With r2SCAN, we obtain for intermetallic CoRhIr$_2$ (No. 8) a net moment of 0.0 μB/atom.
With r2SCAN, we obtain for intermetallic LaMn$_{12}$ (No. 119) a net moment of 0.0 μB/atom.
With r2SCAN, we obtain for intermetallic Y$_{12}$Co$_6$Cu (No. 204) a net moment of 0.1 μB/atom.
Calculations on intermetallic Y$_5$InAl$_2$ (No. 140) with r2SCAN yield a net moment of 0.2 μB/atom.
Calculations on Ba$_2$SrF$_8$ (barium strontium fluoride) (No. 12) with r2SCAN yield a net moment of 0.0 μB/atom.
Calculations on Na$_3$Mg$_2$NpO$_6$ (sodium magnesium neptunium oxide) (No. 12) with r2SCAN yield a net moment of 0.2 μB/atom.
With r2SCAN+rVV10, we obtain for Rb$_2$AgEuCl$_6$ (rubidium silver europium chloride) (No. 225) a net moment of 0.6 μB/atom.
Calculations on intermetallic Y$_8$CoSn$_2$ (No. 12) with r2SCAN yield a net moment of 0.0 μB/atom.